MgHf2O5 in Cmcm, orthorhombic, (001) slab, 5.2 Å film
functional: DFT (PBEsol)
γ_surf: 1.90 J m⁻²

AgCuAl2 in P-6m2, (11-20) surface, 4.3 Å film
functional: DFT (PBE)
remark: doubtful: it includes the strain energy of another functional's geometry
γ_surf: 1.09 J m⁻²

alpha-quartz GeO2 in P3_221, trigonal, (0001) slab, 7.6 Å film
functional: DFT (PBE)
remark: doubtful: it includes the strain energy of another functional's geometry
γ_surf: 0.93 J m⁻²

InGaAsSb in P3m1, (11-20) surface, 4.3 Å film
functional: DFT (PBEsol)
remark: doubtful: it includes the strain energy of another functional's geometry
γ_surf: 0.35 J m⁻²

CoAg in P-6m2, hexagonal, (11-20) slab, 5.3 Å film
functional: optB88-vdW
remark: doubtful: it includes the strain energy of another functional's geometry
γ_surf: 1.47 J m⁻²

Tl2As2TiS6 in P-3, trigonal, (10-10) slab, 5.7 Å film
functional: DFT (PBE)
γ_surf: 0.23 J m⁻²

NbCu in P6_3/mmc, hexagonal, (11-20) slab, 4.0 Å film
functional: DFT (PBEsol)
γ_surf: 1.57 J m⁻²

AgAl in R-3m, rhombohedral, (11-20) slab, 5.8 Å film
functional: WC
remark: doubtful: it includes the strain energy of another functional's geometry
γ_surf: 1.11 J m⁻²

bcc Hg, (001) slab, 9.4 Å film
functional: MACE-MPA-0 (machine-learned potential)
γ_surf: 0.10 J m⁻²

MgZnO2 in R3m, (11-20) surface, 4.9 Å film
functional: DFT (PBEsol)
γ_surf: 1.27 J m⁻²

tetragonal HfO2, (100) slab, 5.4 Å film
functional: SevenNet-0 (machine-learned potential)
γ_surf: 1.60 J m⁻²

LaTiSi2 in Pmn21, (100) surface, 5.6 Å film
functional: PET-MAD-S 1.6 (machine-learned potential)
γ_surf: 1.14 J m⁻²

Ruddlesden-Popper Ba2PbO4, (001) slab, 13.3 Å film
functional: DFT (PBEsol)
γ_surf: 0.60 J m⁻²

CoCu in P-6m2, hexagonal, (11-20) slab, 7.4 Å film
functional: DFT (PBE)
remark: doubtful: it includes the strain energy of another functional's geometry
γ_surf: 1.95 J m⁻²

TaW in Cmmm, orthorhombic, (010) slab, 9.2 Å film
functional: DFT (LDA)
remark: doubtful: it includes the strain energy of another functional's geometry
γ_surf: 3.10 J m⁻²

ordered PbS0.6Se0.4 in Immm, orthorhombic, (010) slab, 6.1 Å film
functional: DFT (r2SCAN)
γ_surf: 0.15 J m⁻²

RuNiSi4 in C2/m, (100) surface, 6.3 Å film
functional: PET-OMat-S (machine-learned potential)
γ_surf: 1.22 J m⁻²

MoRu3 in P6_3/mmc, hexagonal, (0001) slab, 6.5 Å film
functional: DFT (r2SCAN)
remark: doubtful: it includes the strain energy of another functional's geometry
γ_surf: 2.63 J m⁻²

ZrSi2-type HfSi2, (001) slab, 9.1 Å film
functional: MACE-MPA-0 (machine-learned potential)
γ_surf: 1.84 J m⁻²

ordered Mg0.2Zn0.8S in Imm2, orthorhombic, (100) slab, 5.7 Å film
functional: DFT (r2SCAN)
γ_surf: 0.60 J m⁻²

xenotime YPO4 in I4_1/amd, tetragonal, (110) slab, 12.2 Å film
functional: SevenNet-l3i5 (machine-learned potential)
γ_surf: 0.84 J m⁻²

C49 TiSi2 in Cmcm, (001) surface, 7.2 Å film
functional: DFT (LDA)
γ_surf: 2.00 J m⁻²

TiSiN2O in Cc, monoclinic, (010) slab, 11.6 Å film
functional: MACE-MPA-0 (machine-learned potential)
γ_surf: 1.25 J m⁻²

Ta2NbC3 in C2/m, monoclinic, (100) slab, 20.0 Å film
functional: DFT (PBE)
remark: doubtful: it includes the strain energy of another functional's geometry
γ_surf: 1.58 J m⁻²